Calculated properties

boron jump along the Si²⁺–O–Si⁴⁺ bridge (across 28, Si–O–Si angle of 158°) with germanium substituted for its Si⁴⁺ at the -5.0% strained SiO2/Si(001) interface (model B); HSE06 (VASP, on relaxed structures, arrangements: 3); formation energy relative to the atom in crystalline Si 2.21 eV; energy change in the hop -0.698 eV
C migration along the O-Si⁴⁺-O path at the Si(110)/SiO2 interface (model D, around site 18, Si-O-Si angles 130° and 127°); PET-MAD (a learned potential); formation energy relative to the atom in crystalline Si 4.53 eV; energy change in the hop -0.309 eV
O hopping along Si³⁺-O-Ge(for Si³⁺) at a Si(110)/SiO2 interface, model D (across 13: Si-O-Si 137°); PET-MAD (a learned potential); formation energy relative to the atom in crystalline Si 4.72 eV; energy change in the hop -0.0812 eV
Si hopping along Si²⁺-O-Si²⁺ at a Si(001)/SiO2 interface, model A (across 10: Si-O-Si 139°); HSE06 hybrid DFT; formation energy relative to the atom in crystalline Si 3.21 eV; energy change in the hop -0.104 eV; migration barrier 1.08 eV
Si migration along the Si⁰–Sn–O pathway (Sn substituted for Si³⁺) at the Si(110)/SiO2 interface (model D, entry 7, Si–Si distance 2.23 Å, Si–O–Si angle 127°); HSE06 (CP2K, on relaxed structures); formation energy relative to the atom in crystalline Si 0.649 eV; energy change in the hop 1.71 eV
O hopping along Ge(for Si³⁺)-S(for O)-Ge(for Si⁴⁺) at a Si(001)/SiO2 interface, model A (across 2: Si-O-Si 124°); PET-MAD (a learned potential); formation energy relative to the atom in crystalline Si 2.20 eV; migration barrier 1.03 eV
O hopping along Si²⁺-NH(for O)-Si⁴⁺ at a Si(001)/SiO2 interface, model B (across 20: Si-O-Si 149°) at +6.0% strain; HSE06 (CP2K, on a learned potential's structure); formation energy relative to the atom in crystalline Si 2.68 eV; migration barrier 1.47 eV
elementary arsenic diffusion step along Ge–O–Si⁴⁺ at the interface of SiO2 with Si(111) (model A, strained by -5.0%, substitutional germanium at a Si³⁺ position, crossing bridge 25 with a Si–O–Si bond angle of 142 degrees); PET-MAD (a learned potential); formation energy relative to the atom in crystalline Si 2.62 eV; energy change in the hop 1.27 eV
Sb hopping along Si³⁺-O-Si⁴⁺ at a rough Si(001)/SiO2 interface (across 28: Si-O-Si 163°); PET-MAD (a learned potential); formation energy relative to the atom in crystalline Si 5.52 eV; migration barrier 0.667 eV
As hopping along O-Si⁴⁺-S(for O) at a Si(110)/SiO2 interface, model E (around 20: Si-O-Si 148° and 132°) at -5.0% strain; HSE06 hybrid DFT; formation energy relative to the atom in crystalline Si 4.53 eV; energy change in the hop -1.07 eV
Pb hopping along Si⁰-Si²⁺-O at a rough Si(001)/SiO2 interface (entry 7: Si-Si 2.40 Å, Si-O-Si 132°) at +4.0% strain; PET-MAD (a learned potential); formation energy relative to the atom in crystalline Si 2.89 eV; energy change in the hop -2.39 eV
Al hop along Si²⁺-O-Si³⁺ at Si(001)/SiO2 (interface model B, across site 19, ∠Si-O-Si = 148°, ε = -1.2%); PET-MAD (a learned potential); formation energy relative to the atom in crystalline Si 2.29 eV; energy change in the hop 1.21 eV